DFT results

With PET-OMAD-S (machine-learned potential), we obtain for InMo3Se3 (P63/m) a formation enthalpy of -0.44 eV per atom.

Calculations on a two-dimensional (2D) nanosheet of SnS (in the unit cell of SnSe) with GLLB-SC (remark: doubtful) yield a harmonic mean of the directional hole effective masses of 0.261 m₀.